Computed values

## EI fragmentation Ir(C₂H₄)₂ + e⁻ → [C₂H₄]⁺ + Ir(C₂H₄) + 2e⁻ (gas phase)
CCSD(T)//ωB97X-D3(BJ) results
remark: not checked against measurements
thermodynamic threshold energy at 0 K: 12.65 eV

## gas-phase dissociative ionization e⁻ + RuMeF3 → RuF3⁺ + CH3 + 2 e⁻
PBE0-D3(BJ)//ωB97X-D3(BJ) results
remark: not checked against measurements; a ground state's spin is unsure
thermodynamic threshold energy at 0 K: 12.65 eV

## the gas-phase dissociative ionization e⁻ + IrOF4 → IrF4 + O⁺ + 2 e⁻
ωB97M-V//ωB97X-D3(BJ) results
remark: not checked against measurements
thermodynamic threshold energy at 0 K: 16.22 eV

## AlCl₂(PH₃)⁺ formation from gas-phase AlCl₃(PH₃) (e⁻ + AlCl₃(PH₃) → AlCl₂(PH₃)⁺ + Cl + 2e⁻)
B2GP-PLYP-D3(BJ)//ωB97X-D3(BJ) results
remark: not checked against measurements
thermodynamic threshold energy at 0 K: 11.39 eV

## gas-phase ion-pair formation e⁻ + HfCl2(NMe2) → HfCl2⁺ + NMe2⁻ + e⁻
CCSD(T)//ωB97X-D3(BJ) results
remark: not checked against measurements
thermodynamic threshold energy at 0 K: 11.21 eV

## the gas-phase dissociative electron attachment e⁻ + AlCl(SH) → AlCl + SH⁻
ωB97M-V//ωB97X-D3(BJ) results
remark: not checked against measurements
thermodynamic threshold energy at 0 K: -0.42 eV

## gas-phase electron-impact dissociative ionization B₂(OH)₄ + e⁻ → H⁺ + HOB(OH)B(O)OH + 2e⁻, parent molecule: tetrahydroxydiboron
r²SCAN-D4//ωB97X-D3(BJ) results
remark: not checked against measurements
thermodynamic threshold energy at 0 K: 17.79 eV

## EI fragmentation NiF(OH) + e⁻ → [OH]⁺ + NiF + 2e⁻ (gas phase)
r²SCAN-D4//ωB97X-D3(BJ) results
remark: not checked against measurements; an electronic state is unsure
thermodynamic threshold energy at 0 K: 17.35 eV

## gas-phase ion-pair formation e⁻ + ZrCp2Me2 → ZrCpMe2⁺ + Cp⁻ + e⁻
ωB97M-V//ωB97X-D3(BJ) results
remark: not checked against measurements
thermodynamic threshold energy at 0 K: 8.50 eV

## gas-phase electron-impact dissociative ionization TaO₂(OH) + e⁻ → O⁺ + TaO(OH) + 2e⁻
CCSD(T)//ωB97X-D3(BJ) results
remark: not checked against measurements
thermodynamic threshold energy at 0 K: 20.09 eV

## gas-phase dissociative electron attachment e⁻ + GaMe(OiPr) → Ga(OiPr) + CH3⁻
B2GP-PLYP-D3(BJ)//ωB97X-D3(BJ) results
remark: not checked against measurements
thermodynamic threshold energy at 0 K: 0.89 eV

## gas-phase dissociative ionization e⁻ + SbH2Ph → SbH2⁺ + Ph + 2 e⁻
r²SCAN-D4//ωB97X-D3(BJ) results
remark: not checked against measurements
thermodynamic threshold energy at 0 K: 11.43 eV

## dissociative attachment process e + MoF₂Cl₂ → Cl⁻ + MoF₂Cl in the gas phase
ωB97M-V//ωB97X-D3(BJ) results
remark: not checked against measurements
thermodynamic threshold energy at 0 K: -0.32 eV

## gas-phase dissociative ionization e⁻ + VO(OiPr)2 → V(OiPr)2 + O⁺ + 2 e⁻
r²SCAN-D4//ωB97X-D3(BJ) results
remark: not checked against measurements
thermodynamic threshold energy at 0 K: 20.17 eV

## Br⁻ formation from gaseous CCl₂BrI by electron-induced ion-pair dissociation, leaving CCl₂I⁺
ωB97M-V//ωB97X-D3(BJ) results
remark: not checked against measurements
thermodynamic threshold energy at 0 K: 6.73 eV

## gas-phase dissociative ionization e⁻ + ZrCpCl2 → ZrCpCl + Cl⁺ + 2 e⁻
PBE0-D3(BJ)//ωB97X-D3(BJ) results
remark: not checked against measurements
thermodynamic threshold energy at 0 K: 18.03 eV

## the gas-phase dissociative ionization e⁻ + CCl2Br → CClBr⁺ + Cl + 2 e⁻
r²SCAN-D4//ωB97X-D3(BJ) results
remark: not checked against measurements
thermodynamic threshold energy at 0 K: 11.82 eV

## dissociative electron capture by gaseous C₂H₅I to give C₂H₅⁻ and atomic iodine, parent molecule: iodoethane
CCSD(T)//ωB97X-D3(BJ) results
remark: not checked against measurements
thermodynamic threshold energy at 0 K: 2.54 eV

## gas-phase dissociative electron attachment e⁻ + Mo(NtBu)2Me → Mo(NtBu)2 + CH3⁻
ωB97M-V//ωB97X-D3(BJ) results
remark: not checked against measurements; a ground state's spin is unsure
thermodynamic threshold energy at 0 K: 2.90 eV

## dissociative electron capture by gaseous HfF₃(OH) to form the HfF₃⁻ anion and neutral OH
B2GP-PLYP-D3(BJ)//ωB97X-D3(BJ) results
remark: not checked against measurements
thermodynamic threshold energy at 0 K: 4.57 eV

## the gas-phase dissociative ionization e⁻ + SiMe2(OSiH3) → SiMe(OSiH3) + CH3⁺ + 2 e⁻
PBE0-D3(BJ)//ωB97X-D3(BJ) results
remark: not checked against measurements
thermodynamic threshold energy at 0 K: 12.45 eV

## dissociative (e,2e) reaction of gas-phase CaI leading to I⁺ and atomic Ca
ωB97M-V//ωB97X-D3(BJ) results
remark: not checked against measurements
thermodynamic threshold energy at 0 K: 12.92 eV

## the gas-phase dissociative electron attachment e⁻ + AlCl(OMe) → AlCl + OCH3⁻
CCSD(T)//ωB97X-D3(BJ) results
remark: not checked against measurements
thermodynamic threshold energy at 0 K: 1.30 eV

## gas-phase dissociative ionization e⁻ + n-C6H14 → nBu⁺ (rearranged) + C2H5 + 2 e⁻, parent molecule: hexane
r²SCAN-D4//ωB97X-D3(BJ) results
thermodynamic threshold energy at 0 K: 10.41 eV

## dissociative attachment process e + MoHF₄ → F⁻ + MoHF₃ in the gas phase
CCSD(T)//ωB97X-D3(BJ) results
remark: not checked against measurements
thermodynamic threshold energy at 0 K: 0.49 eV

## dissociative electron attachment to gas-phase GaF₃(py) yielding GaF₃⁻ and pyridine, py: pyridine
PBE0-D3(BJ)//ωB97X-D3(BJ) results
remark: not checked against measurements
thermodynamic threshold energy at 0 K: -0.15 eV

## H⁻ formation from gaseous H₂O₂ by electron-induced ion-pair dissociation, leaving HO₂⁺, parent molecule: hydrogen peroxide
B2GP-PLYP-D3(BJ)//ωB97X-D3(BJ) results
remark: not checked against measurements
thermodynamic threshold energy at 0 K: 14.26 eV

## electron-impact cracking of CF₂=CH gas to C₂HF⁺ + F + 2e⁻, parent molecule: 2,2-difluorovinyl radical
r²SCAN-D4//ωB97X-D3(BJ) results
remark: not checked against measurements
thermodynamic threshold energy at 0 K: 13.92 eV

## gas-phase electron-impact dissociative ionization NbOF₃ + e⁻ → O⁺ + NbF₃ + 2e⁻
r²SCAN-D4//ωB97X-D3(BJ) results
remark: not checked against measurements; a ground state's spin is unsure
thermodynamic threshold energy at 0 K: 21.61 eV

## dissociative electron capture by gaseous TaH₂F₂ to give TaHF₂⁻ and atomic hydrogen
CCSD(T)//ωB97X-D3(BJ) results
remark: not checked against measurements
thermodynamic threshold energy at 0 K: 2.08 eV

## gas-phase electron-impact dissociative ionization MoO₂ClI + e⁻ → O⁺ + MoOClI + 2e⁻
PBE0-D3(BJ)//ωB97X-D3(BJ) results
remark: not checked against measurements
thermodynamic threshold energy at 0 K: 19.65 eV

## gas-phase dissociative electron attachment e⁻ + Mo(CO)5(PMe3) → Mo(CO)4(PMe3)⁻ + CO
r²SCAN-D4//ωB97X-D3(BJ) results
remark: not checked against measurements
thermodynamic threshold energy at 0 K: 0.27 eV